DFT results

- amorphous Al2O3 with 7.2 OH per nm², reaction O-H* + MoO2Cl2 → O-MoO2Cl* + HCl at a full inhibitor layer of HCOOH (bound by HCOOH + OH* → CHO2* + H2O; 4.5 per nm²), less one molecule per cell,, 1.11 nm² cell, gas at 10 Pa: transition-state theory on optB88-vdW//r2SCAN+rVV10 (remark: not checked against measurements; an unconfirmed saddle; one patch of a glass that a learned potential made; the slab has a lower form; with estimated vibrations) Arrhenius activation energy of the reaction from the adsorbed state (400 °C) 1.18 eV, log10 of the rate constant of the reaction from the adsorbed state in s⁻¹ (400 °C) 4.4, log10 of the reverse rate constant in s⁻¹ (400 °C) 9.5, log10 of the reaction probability per collision (400 °C) -7.0
- (101) surface of α-cristobalite SiO2 at a coverage of 4.9 NH2 nm⁻², reaction NH2* + BuSH → SBu* + NH3 (BuSH = butanethiol), 1.63 nm² surface unit cell, gas-phase pressure of 10 Pa: transition-state theory on r2SCAN+rVV10 (remark: this method missed its lab check on sticking probabilities; a higher saddle may lie on the way; the slab has a lower form; the surface is metastable, as it has a lower form) Arrhenius activation energy of the reaction from the adsorbed state (250 °C) 1.03 eV, log10 of the prefactor of the reaction from the adsorbed state in s⁻¹ (250 °C) 10.8, log10 of the rate constant of the reaction from the adsorbed state in s⁻¹ (250 °C) 0.8, log10 of the reverse rate constant in s⁻¹ (250 °C) 10.7, log10 of the reaction probability per collision (250 °C) -11.0
- bare Ru(0001) slab, reaction MoCl5 → MoCl4* + Cl* at a full inhibitor layer of pyridine (bound by pyridine → pyridine*; 2.5 per nm²), less one molecule per cell,, 1.57 nm² surface unit cell, gas-phase pressure of 10 Pa: transition-state theory on rev-vdW-DF2//r2SCAN+rVV10 (remark: not checked against measurements; with estimated vibrations) Arrhenius activation energy of the reaction from the adsorbed state (400 °C) 0.16 eV, log10 of the rate constant of the reaction from the adsorbed state in s⁻¹ (400 °C) 12.0, log10 of the reverse rate constant in s⁻¹ (400 °C) 9.5, log10 of the forward rate per site in s⁻¹, ignoring the reverse reaction (400 °C) 4.1
- amorphous HfO2 surface with an OH density of 6.7 nm⁻², reaction O-H* + Ru(EtCp)2 → O-Ru(EtCp)* + EtCpH (Ru(EtCp)2 = bis(ethylcyclopentadienyl)ruthenium) at a full inhibitor layer of acetic acid (bound by AcOH + OH* → C2H3O2* + H2O; 6.7 per nm²), less one molecule per cell,, 1.19 nm² surface unit cell, gas-phase pressure of 10 Pa: transition-state theory on HSE06-D3(BJ)//r2SCAN+rVV10 (remark: not checked against measurements; a surface atom is drawn up, over an unknown barrier; an unconfirmed saddle; one patch of a glass that a learned potential made; with estimated vibrations) Arrhenius activation energy of the reaction from the adsorbed state (250 °C) 2.86 eV, log10 of the rate constant of the reaction from the adsorbed state in s⁻¹ (250 °C) -15.0, log10 of the reaction probability per collision (250 °C) -27.6
- amorphous Si3N4 with 4.3 NH2 and 4.3 NH per nm², reaction N-H* + Ru(EtCp)2 → N-Ru(EtCp)* + EtCpH (Ru(EtCp)2 = bis(ethylcyclopentadienyl)ruthenium) at a full inhibitor layer of hexafluoroacetylacetone (enol) (bound by Hhfac + NH2* → C5HO2F6* + NH3; 1.7 per nm²), 1.16 nm² cell, gas at 10 Pa: transition-state theory on HSE06-D3(BJ)//r2SCAN+rVV10 (remark: not checked against measurements; its edge-sharing tetrahedra may be unusually reactive; one patch of a glass that a learned potential made; the slab has a lower form; with estimated vibrations) Arrhenius activation energy of the reaction from the adsorbed state (250 °C) 3.33 eV, log10 of the rate constant of the reaction from the adsorbed state in s⁻¹ (250 °C) -19.1, log10 of the reverse rate constant in s⁻¹ (250 °C) 9.0, Arrhenius activation energy of desorption of the gaseous product (250 °C) 1.00 eV, log10 of the rate constant of desorption of the gaseous product in s⁻¹ (250 °C) 8.7, log10 of the reaction probability per collision (250 °C) -33.3
- Cu2O(100) with 5.6 bridging OH per nm² (a model of copper's native oxide), reaction [C5H7O2]* + Hf(NMe2)4 → NMe2* + [C5H7O2]Hf(NMe2)3* (Hf(NMe2)4 = tetrakis(dimethylamido)hafnium) at a full inhibitor layer of acetylacetone (enol) (bound by Hacac + OH* → C5H7O2* + H2O; 2.8 per nm²), 1.43 nm² cell, gas at 10 Pa: transition-state theory on rev-vdW-DF2//r2SCAN+rVV10 (remark: not checked against measurements; from a constrained structure, not a true saddle; with estimated vibrations) Arrhenius activation energy of the reaction from the adsorbed state (250 °C) 1.90 eV, log10 of the rate constant of the reaction from the adsorbed state in s⁻¹ (250 °C) -8.4, log10 of the forward rate per site in s⁻¹, ignoring the reverse reaction (250 °C) -19.5
- bare Pt(111) slab, reaction MoCl5 → MoCl4* + Cl* at a full inhibitor layer of 3-hexyne (bound by hexyne → C6H9* + ½ H2; 3.0 per nm²), 1.67 nm² surface unit cell, gas-phase pressure of 10 Pa: transition-state theory on rev-vdW-DF2//r2SCAN+rVV10 (remark: not checked against measurements; a surface atom is drawn up, over an unknown barrier; an unconfirmed saddle; each molecule is taken to wait as the bound ion; the adsorbed precursor is ionized, so this holds only at about one per cell; with estimated vibrations) Arrhenius activation energy of the reaction from the adsorbed state (400 °C) 2.30 eV, log10 of the rate constant of the reaction from the adsorbed state in s⁻¹ (400 °C) -5.3, log10 of the forward rate per site in s⁻¹, ignoring the reverse reaction (400 °C) -8.9
- bare Cu(111), reaction AlMe2(OiPr) → AlMe(OiPr)* + Me* (AlMe2(OiPr) = isopropoxodimethylaluminium) at a full inhibitor layer of acetylacetone (enol) (bound by Hacac → C5H7O2* + ½ H2; 2.7 per nm²), less one molecule per cell,, 1.48 nm² cell, gas at 10 Pa: transition-state theory on r2SCAN+rVV10 (remark: not checked against measurements; a lower path may exist; from a constrained structure, not a true saddle; the inhibitors move aside, over an unknown barrier; with estimated vibrations) Arrhenius activation energy of the reaction from the adsorbed state (250 °C) 0.82 eV, log10 of the prefactor of the reaction from the adsorbed state in s⁻¹ (250 °C) 13.1, log10 of the rate constant of the reaction from the adsorbed state in s⁻¹ (250 °C) 5.2, log10 of the reverse rate constant in s⁻¹ (250 °C) 10.8, log10 of the forward rate per site in s⁻¹, ignoring the reverse reaction (250 °C) 4.3
- hydroxylated m-ZrO2(-111), bridging OH coverage 4.5 nm⁻², reaction O-H* + Hf(MeCp)2Me2 → O-Hf(MeCp)2Me* + CH4 (Hf(MeCp)2Me2 = dimethylbis(methylcyclopentadienyl)hafnium), 1.33 nm² surface unit cell, gas-phase pressure of 10 Pa: transition-state theory on ωB97M-V//r2SCAN+rVV10 (remark: r2SCAN+rVV10 missed its lab check on sticking probabilities; a lower path may exist) Arrhenius activation energy of the reaction from the adsorbed state (250 °C) 0.61 eV, log10 of the rate constant of the reaction from the adsorbed state in s⁻¹ (250 °C) 5.7, log10 of the reverse rate constant in s⁻¹ (250 °C) -9.5, log10 of the reaction probability per collision (250 °C) -1.3
- bare W(110) slab, reaction Ta(NMe2)5 → Ta(NMe2)4* + NMe2* (Ta(NMe2)5 = pentakis(dimethylamido)tantalum) at a full inhibitor layer of (dimethylamino)trimethylsilane (bound by SiMe3(NMe2) → SiC5H14N* + ½ H2; 2.0 per nm²), 1.48 nm² surface unit cell, gas-phase pressure of 10 Pa: transition-state theory on optB88-vdW//r2SCAN+rVV10 (remark: not checked against measurements; the inhibitors move aside, over an unknown barrier; with estimated vibrations) Arrhenius activation energy of the reaction from the adsorbed state (250 °C) 2.71 eV, log10 of the rate constant of the reaction from the adsorbed state in s⁻¹ (250 °C) -16.5, log10 of the reaction probability per collision (250 °C) -29.1
- clean TiN(100) surface, reaction Ru(EtCp)2 → C14H17Ru* + H* (by C-H scission, on the surface's metal atoms; Ru(EtCp)2 = bis(ethylcyclopentadienyl)ruthenium) at a full inhibitor layer of benzotriazole (bound by benzotriazole → C6H4N3* + ½ H2; 5.0 per nm²), 1.78 nm² surface unit cell, gas-phase pressure of 10 Pa: transition-state theory on rev-vdW-DF2//r2SCAN+rVV10 (remark: not checked against measurements; from a constrained structure, not a true saddle; with estimated vibrations) Arrhenius activation energy of the reaction from the adsorbed state (250 °C) 5.05 eV, log10 of the rate constant of the reaction from the adsorbed state in s⁻¹ (250 °C) -35.2, log10 of the reaction probability per collision (250 °C) -48.5
- bare Mo(110) slab, reaction Ru(tmm)(CO)3 → C7H5O3Ru* + H* (by C-H scission; Ru(tmm)(CO)3 = tricarbonyl(trimethylenemethane)ruthenium) at a full inhibitor layer of acetylacetone (enol) (bound by Hacac → C5H7O2* + ½ H2; 3.3 per nm²), less one molecule per cell,, 1.54 nm² surface unit cell, gas-phase pressure of 10 Pa: transition-state theory on optB88-vdW//r2SCAN+rVV10 (remark: not checked against measurements; with estimated vibrations) Arrhenius activation energy of the reaction from the adsorbed state (250 °C) 0.98 eV, log10 of the rate constant of the reaction from the adsorbed state in s⁻¹ (250 °C) 3.6, log10 of the reverse rate constant in s⁻¹ (250 °C) 2.2, log10 of the reaction probability per collision (250 °C) -7.8
- amorphous TiO2 surface with an OH density of 4.1 nm⁻², reaction C2H3O2* + H2 → AcOH + H* at a full inhibitor layer of acetic acid (bound by AcOH + OH* → C2H3O2* + H2O; 4.1 per nm²), 1.46 nm² surface unit cell, gas-phase pressure of 10 Pa: transition-state theory on HSE06-D3(BJ)//r2SCAN+rVV10 (remark: r2SCAN+rVV10 missed its lab check on layers' densities and losses; a higher saddle may lie on the way; one patch of a glass that a learned potential made) Arrhenius activation energy of the reaction from the adsorbed state (250 °C) 1.60 eV, log10 of the rate constant of the reaction from the adsorbed state in s⁻¹ (250 °C) -3.9, log10 of the reverse rate constant in s⁻¹ (250 °C) 8.9, log10 of the reaction probability per collision (250 °C) -18.0